Calculations on BaSr3Pt [Pmn2_1] with r²SCAN+rVV10 yield a ⟨q_Bader⟩(Ba) of 0.71 e, a ⟨q_Bader⟩(Sr) of 0.64 e and a ⟨q_Bader⟩(Pt) of -2.61 e.

With r²SCAN+rVV10, we obtain for TlNpSn2Cl8 [P-1] a magnetic moment of 0.33 μB/atom.

With r2SCAN, we obtain for Zr5TaGe4 [P4/m] a shear elastic modulus of 90.9 GPa, a Young's modulus (Y) of 225 GPa, a ν of 0.24, a density ρ of 8.14 g/cc, a bulk modulus of 141 GPa and an A_U of 0.18.

Calculations on TcP2O7 [P2_1] with r2SCAN yield a mean Tc Bader volume of 10.5 Å3, a mean P Bader volume of 2.8 Å3 and a mean O Bader volume of 15.7 Å3.

With r2SCAN, we obtain for Ti2Ir3In [P4/mmm] a V_zz at the Ti nucleus of 0.67 ×10²¹ V/m², an asymmetry parameter of the electric field gradient at Ti of 0.00, a magnitude of the Ti quadrupole coupling constant of 4.00 MHz, a highest nuclear quadrupole resonance frequency of titanium of 0.858 MHz, a V_zz at the In nucleus of -3.86 ×10²¹ V/m² and an asymmetry parameter of the electric field gradient at In of 0.00.

Calculations on C2H4N8O2Rb2 [P2_1/c] with r²SCAN+rVV10 yield a number of electrons in occupied 2p states per N atom of 3.4, an occupied N 2p band centre relative to the VBM of -3.59 eV, a number of electrons in occupied 1s states per H atom of 0.4 and an occupied H 1s band centre relative to the VBM of -6.43 eV.

Calculations on PbSb2O6-type SrSb2O6 [P-31m] with r2SCAN yield a m_e* in the ab plane of 0.38 m_0 and an effective electron mass in the c direction of 0.57 m_0.

With r2SCAN, we obtain for Ba2SrHf2O7 [I4/mmm] a magnitude of the Sr quadrupole coupling constant of 4.15 MHz, a highest nuclear quadrupole resonance frequency of strontium of 0.692 MHz, a V_zz at the Hf nucleus of -3.13 ×10²¹ V/m², an asymmetry parameter of the electric field gradient at Hf of 0.00, a magnitude of the Hf quadrupole coupling constant of 255 MHz and a highest nuclear quadrupole resonance frequency of hafnium of 54.6 MHz.